ordered MoTe₁.₅S₀.₅ in Cm, No. 8 | HSE06@PBE | calculated energy band gap 1.04 eV
(11-20)-oriented ordered Sn₀.₂₅Ge₀.₇₅ surface in P3m1, No. 156, 8.3 Å thick hydrogen-passivated film | PBEsol | calculated energy band gap 1.10 eV
Cs2NaAlH6 in Fm-3m | PBEsol+D3(BJ) | calculated energy band gap 2.27 eV
(1 0 0)-oriented Hg₂MgSTe₂ surface in Imm2, No. 44, d_slab = 4.5 Å | HSE06 | calculated energy band gap 1.84 eV